Computed values

Task: estimate the r²SCAN result for AgMg8Al15O32 (space group R-3m).
Answer: crystal density 3.76 g cm⁻³, E_compound − E_competing phases 22 meV atom⁻¹ and atomization energy per atom 5.97 eV per atom

Q: What does r²SCAN give for rhombohedral AcNi2Ge (space group R-3m)?
A: The crystal density is 9.06 g cm⁻³, the E_compound − E_competing phases is -6 meV atom⁻¹, the atomization energy per atom is 4.70 eV per atom and the electronic density of states at the Fermi level N(E_F) is 0.60 per eV per atom.

As measured, Na4MgSi2Se6 (C2) has a density of 3.506 g/cm³ (monoclinic, from X-ray cell).
Q: What does r²SCAN give for monoclinic Na4MgSi2Se6 (space group C2)?
A: The crystal density is 3.52 g cm⁻³, the E_compound − E_competing phases is -14 meV atom⁻¹ and the atomization energy per atom is 3.49 eV per atom.

Q: What does r²SCAN give for orthorhombic Pb2MgO3 (space group Pnma)?
A: The crystal density is 7.90 g cm⁻³, the E_compound − E_competing phases is 91 meV atom⁻¹ and the atomization energy per atom is 4.36 eV per atom.

Task: estimate the r²SCAN+rVV10 result for CdAlSbTe (space group Pmn21).
Answer: crystal density 5.10 g cm⁻³ and atomization energy per atom 2.96 eV per atom

Task: estimate the r²SCAN+rVV10 result for orthorhombic CsSbTeO6 (space group Imma).
Answer: crystal density 5.98 g cm⁻³, E_compound − E_competing phases -92 meV atom⁻¹ and atomization energy per atom 4.18 eV per atom

Task: estimate the r²SCAN result for trigonal Ba3SrNb2O9 (space group P-3m1).
Answer: crystal density 5.86 g cm⁻³, E_compound − E_competing phases 8 meV atom⁻¹ and atomization energy per atom 6.27 eV per atom

Task: estimate the r²SCAN result for orthorhombic Pt6Cu5As (space group Immm).
Answer: crystal density 15.73 g cm⁻³, E_compound − E_competing phases 35 meV atom⁻¹, atomization energy per atom 4.90 eV per atom and electronic density of states at the Fermi level N(E_F) 0.37 per eV per atom

Task: estimate the r²SCAN0 result for cubic Sr26PbO27 (space group Fm-3m).
Answer: crystal density 5.29 g cm⁻³ and E_compound − E_competing phases 8 meV atom⁻¹

Task: estimate the vdW-DF-cx result for 1T-CrSe2.
Answer: crystal density 6.02 g cm⁻³, E_compound − E_competing phases 44 meV atom⁻¹ and electronic density of states at the Fermi level N(E_F) 0.29 per eV per atom

In experiments on Zr5Al3 (phase not stated), the density is 5.392 g/cm³ (X-ray density).
Task: estimate the r²SCAN result for tetragonal Zr5Al3 (space group I4/mcm).
Answer: crystal density 5.38 g cm⁻³, E_compound − E_competing phases 23 meV atom⁻¹, atomization energy per atom 5.33 eV per atom and electronic density of states at the Fermi level N(E_F) 0.64 per eV per atom

Q: What does r²SCAN give for orthorhombic Ta2VB4 (space group Immm)?
A: The crystal density is 11.03 g cm⁻³, the E_compound − E_competing phases is 50 meV atom⁻¹, the atomization energy per atom is 7.27 eV per atom and the electronic density of states at the Fermi level N(E_F) is 0.34 per eV per atom.

In experiments on In2Te (phase not stated), the density is 6.47 g/cm³.
Q: What does r²SCAN+rVV10 give for trigonal In2Te (space group P-3m1)?
A: The crystal density is 5.72 g cm⁻³, the E_compound − E_competing phases is 80 meV atom⁻¹, the atomization energy per atom is 2.80 eV per atom and the electronic density of states at the Fermi level N(E_F) is 0.21 per eV per atom.

Task: estimate the r²SCAN+U result for Ga7Ti8RuF48 (space group P-1).
Answer: crystal density 3.88 g cm⁻³ and E_compound − E_competing phases 33 meV atom⁻¹

Q: What does r²SCAN give for monoclinic Zr2NbC2 (space group C2/m)?
A: The crystal density is 6.69 g cm⁻³, the E_compound − E_competing phases is 80 meV atom⁻¹, the atomization energy per atom is 7.35 eV per atom and the electronic density of states at the Fermi level N(E_F) is 0.47 per eV per atom.

Task: estimate the r²SCAN result for SrNbO3 (space group Pnma).
Answer: crystal density 5.80 g cm⁻³, E_compound − E_competing phases -1 meV atom⁻¹, atomization energy per atom 6.45 eV per atom and electronic density of states at the Fermi level N(E_F) 0.26 per eV per atom